Crystal  Symmetry  Functional  Result
Mg2SiGeO6  C2/m  DFT (r2SCAN)  mass density 4.738 g/cm3; average nearest-neighbor distance ⟨dNN⟩ 1.871 Å; unit-cell edge length a 9.211 Å; b-axis lattice constant 2.748 Å; unit cell dimension c 6.795 Å; β angle of the conventional unit cell 91.41 °
Ba2LaAsO6  Fm-3m  DFT (r2SCAN)  mass density 6.535 g/cm3; average nearest-neighbor distance ⟨dNN⟩ 2.131 Å; unit-cell edge length a 8.407 Å; ⟨dNN⟩ (La site, 6-fold coordination) 2.346 Å
Mg3ZnSeTe3  Cm  DFT-PBEsol  mass density 4.134 g/cm3; average nearest-neighbor distance ⟨dNN⟩ 2.621 Å; unit-cell edge length a 14.61 Å; b-axis lattice constant 4.392 Å; unit cell dimension c 7.617 Å; β angle of the conventional unit cell 99.64 °
V2MoRe  F-43m  DFT (r2SCAN)  mass density 11.28 g/cm3; average nearest-neighbor distance ⟨dNN⟩ 2.638 Å; unit-cell edge length a 6.093 Å; ⟨dNN⟩ (Re site, 8-fold coordination) 2.638 Å
Ba2CuSi  R3m  DFT (r2SCAN)  mass density 4.080 g/cm3; average nearest-neighbor distance ⟨dNN⟩ 2.925 Å; unit-cell edge length a 4.404 Å; unit cell dimension c 26.62 Å; ⟨dNN⟩ (Cu site, 3-fold coordination) 2.543 Å
HfTi5C3  P31m  DFT (r2SCAN)  mass density 6.049 g/cm3; average nearest-neighbor distance ⟨dNN⟩ 2.119 Å; unit-cell edge length a 5.365 Å; unit cell dimension c 4.998 Å; ⟨dNN⟩ (Hf site, 3-fold coordination) 2.225 Å
Ga2BiSbSe8  Cmmm  DFT (r2SCAN)  mass density 5.758 g/cm3; average nearest-neighbor distance ⟨dNN⟩ 2.618 Å; unit-cell edge length a 8.842 Å; b-axis lattice constant 9.081 Å; unit cell dimension c 7.915 Å; ⟨dNN⟩ (Se site, 3-fold coordination) 2.673 Å
PtNi5  P4/mmm  DFT (r2SCAN)  mass density 11.77 g/cm3; average nearest-neighbor distance ⟨dNN⟩ 2.474 Å; unit-cell edge length a 2.586 Å; unit cell dimension c 10.30 Å; ⟨dNN⟩ (Pt site, 12-fold coordination) 2.612 Å